formula; symmetry; system; functional; remark; result
Co4Ga3Al; R-3m; at 3 GPa; DFT-PBEsol; -; cell volume per atom 11 Å³/atom
LaAg4Al3; R-3m; -; PET-OMat-S (machine-learned potential); -; cell volume per atom 20 Å³/atom
hexagonal CaCuAs; P6_3/mmc; -; PET-MAD-S 1.6 (machine-learned potential); -; cell volume per atom 20 Å³/atom
trigonal Zr2MoSiC4; P3m1; -; DFT-r2SCAN; -; "theoretical density 5.254 g/cm^3; average nearest-neighbor distance 2.012 Å; cell parameter a 3.385 Å; lattice constant c 11.29 Å; avg. NN distance at the Zr site (4 neighbors) 2.162 Å"
triclinic BiSe2 (bismuth diselenide); P-1; at 3 gigapascals; GAM; -; mh* (harmonic average over directions) 0.226 mₑ
orthorhombic SrAu2SnSe4; I222; at 4 gigapascals; DFT-r2SCAN; -; "cell parameter a 6.756 Å; cell length b 7.628 Å; lattice constant c 7.959 Å; theoretical density 7.417 g/cm^3; average nearest-neighbor distance 2.538 Å; shortest center-to-vertex distance in the Sr coordination polyhedron 3.133 Å"
VMnFeGa; F-43m; -; DFT-r2SCAN; doubtful; "electronic density of states near the Fermi level (within about 0.2 eV) 0.739 states/eV per atom; mean Fermi velocity ⟨vF⟩ 2.360 10⁵ m/s; spin polarization near EF -25.68 %; GH 38.38 GPa; E_VRH 104.1 GPa; C11 127.3 GPa"
orthorhombic La2Rh2PdSn3; Amm2; -1% (001) biaxial strain; DFT-r2SCAN; -; "electronic density of states near the Fermi level (within about 0.2 eV) 0.560 states/eV per atom; E_strained − E_unstrained 1.844 meV atom⁻¹; mean in-plane stress (negative in compression) -1.239 GPa"
tetragonal LaPbO2Br; I4mm; -; DFT-PBEsol; -; "mh* (harmonic average over directions) 2.301 mₑ; GH 22.25 GPa; E_VRH 55.14 GPa; C11 103.6 GPa; C12 44.85 GPa"
monoclinic TaZrW2C4; P2/m; -; r2SCAN+SOC; -; formation energy from the elements -0.4 eV atom⁻¹
cubic Sr2AlNbO6 (strontium aluminum niobate); Fm-3m; +1.5% (001) biaxial strain; DFT-r2SCAN; -; "E_strained − E_unstrained 5.508 meV atom⁻¹; mean in-plane stress (negative in compression) 4.846 GPa"
tetragonal MgB2O4 (magnesium metaborate); I4/m; -; DFT-r2SCAN; doubtful; mh* (harmonic average over directions) 4.821 mₑ